Calculated properties

Formula & Symmetry & Case & observed & Theory & Remark & Result \\
\hline
WO$_3$ (tungsten(VI) oxide) & P$\bar{4}$2$_1$m & neutral interstitial Li ($\mathrm{Li_{i}}$), 32-atom cell, W-rich & - & PBEsol & - & defect formation energy -2.47 eV \\
HfRuPtSi2 & I-4m2 & (100) surface, 5.9 Å film & - & WC & - & work function 4.55 eV \\
Zr$_3$TaN$_4$ & R$\bar{3}$m & neutral Zr vacancy defect ($\mathrm{Vac_{Zr}}$) (site 1 of 2), 32-atom cell, from the pure elements & - & MACE-MPA-0 (machine-learned potential) & - & defect formation energy 2.93 eV \\
V$_4$GaC$_3$ & P6$_3$/mmc & substitutional S impurity at the C site ($\mathrm{S_{C}}$) (site 1 of 2), 16.7% S & - & PBEsol+DMFT & - & largest lasting moment of a d shell in the paramagnet 0.237 μB; largest instantaneous moment of a d shell 1.798 μB \\
Hf2SnS5Se & Cm & sheet, 1 layer & - & LDA & doubtful: it includes the strain energy of another functional's geometry & energy of formation -1.23 eV per atom \\
Hg$_3$Zn$_2$Te$_5$ & F222 & substitutional As impurity at the Te site ($\mathrm{As_{Te}}$) (site 2 of 3), 1 in 15 & - & MACE-MPA-0 (machine-learned potential) & - & substitution energy 0.71 eV \\
Sr$_2$PtZn$_3$Ga$_4$ & P$\bar{4}$m2 & neutral Sr vacancy defect ($\mathrm{Vac_{Sr}}$), 30-atom cell & - & r2SCAN & - & mean outward shift of the defect site's first shell of neighbours -0.042 Å; largest shift of a host atom 0.178 Å \\
HfMnIr$_2$Co$_2$Al$_2$ & P$\bar{4}$m2 & substitutional Hg impurity at the Al site ($\mathrm{Hg_{Al}}$) (8-fold site), 1 in 8 & - & PBEsol & - & lattice constant a 4.236 Å; lattice constant c 6.092 Å; mean distance from the doped site to its 8 nearest neighbours 2.648 Å; change in volume per atom 1.566 % \\
CoPdNi3 & Cm & (010) surface, 7.6 Å film & - & HSE06 & doubtful: it includes the strain energy of another functional's geometry & surface energy 1.63 J/m² \\
BaMg$_2$AuAg & I4mm & substitutional K impurity at the Ba site ($\mathrm{K_{Ba}}$), 1 in 5 & - & PBEsol & - & density of states within about 0.4 eV of the Fermi level 0.504 states/eV per atom \\
BaSn$_2$Te$_3$(110) & Pmc2$_1$ & 8.2 Å film & - & r2SCAN & - & surface energy 0.30 J/m² \\
NbAu$_4$ & I4/m & - & - & HSE06 & doubtful: it includes the strain energy of another functional's geometry & energy of formation 0.01 eV per atom \\
Ca$_2$LaPt$_2$ & I4/mmm & - & - & PBEsol & - & volume 24.7 Å³ per atom \\
beta-platinum dioxide(001) & - & 4.7 Å film & - & r2SCAN & - & mean distance to the nearest neighbour 1.945 Å; distance between the film's outermost nuclei 3.201 Å; shortest distance between two atoms 1.929 Å \\
ZnSe (zinc selenide) & P4$_2$/mnm & (110) facet, 12.1 Å film & ZnSe (F-43m): surface energy 0.6 J/m² ((110) face, fracture energy, fracture experiments) & Stillinger-Weber (force field) & doubtful: the cell's symmetry or starting geometry may have kept it from a lower structure & surface energy 0.94 J/m² \\
LuH$_2$O$_2$Cl & P2$_1$/m & neutral O vacancy defect ($\mathrm{Vac_{O}}$) (site 1 of 2), 24-atom cell, from the pure elements & - & MACE-MPA-0 (machine-learned potential) & - & defect formation energy 4.40 eV \\